First-principles data

Within r²SCAN+rVV10, Na4BaP2 (space group No. 166) is found to have a density of 2.77 g/cm³, an energy above competing phases of 19 meV/atom and a cohesive energy of 2.65 eV/atom. Within PBE, Y2Ta7Os3B8 (space group Pmmm) (no spin) is found to have a density of 13.57 g/cm³, a cohesive energy of 7.64 eV/atom and a states at Fermi level of 0.28 per eV per atom. Within r2SCAN, Pt5IrO8 (space group No. 115) is found to have a density of 12.31 g/cm³, an energy above competing phases of 55 meV/atom, a cohesive energy of 4.74 eV/atom and a states at Fermi level of 0.62 per eV per atom. Mg3Pd2Bi (space group No. 123) was studied in r2SCAN, where its density equals 7.07 g/cm³, its energy above competing phases equals 74 meV/atom, its cohesive energy equals 3.10 eV/atom and its states at Fermi level equals 0.37 per eV per atom. Ca3ThS4 (space group P63/mmc) was studied in r²SCAN+rVV10, where its density equals 4.35 g/cm³, its cohesive energy equals 5.51 eV/atom and its states at Fermi level equals 0.034 per eV per atom. Within r2SCAN, LaCu2O4 (space group C2/c) is found to have a density of 6.51 g/cm³ and an energy above competing phases of -13 meV/atom. Within PBE, LaBi2O4I (space group P4/mmm) is found to have a density of 7.71 g/cm³, an energy above competing phases of -60 meV/atom and a cohesive energy of 4.77 eV/atom. Within r²SCAN+rVV10, NbNS (space group No. 166) is found to have a density of 4.99 g/cm³, an energy above competing phases of -38 meV/atom and a cohesive energy of 6.04 eV/atom.